1. Hf1 Si4 Ti3 (Pmmm): PET-OMAD-S (machine-learned potential) volume 14.9 Å³/atom
2. Ge1 Li8 O6 (P6<sub>3</sub>cm): DFT (LDA) hole mass (harmonic mean over directions) 2.216 m_e
3. Al4 As1 Sb3 (R3m), (0001) in-plane biaxial strain of +3%, no out-of-plane cell relaxation: PBE0 calculated smallest direct gap 1.424 eV
4. Al2 N4 Sc1 Y1 (Pm): DFT-PBE hole mass (harmonic mean over directions) 1.447 m_e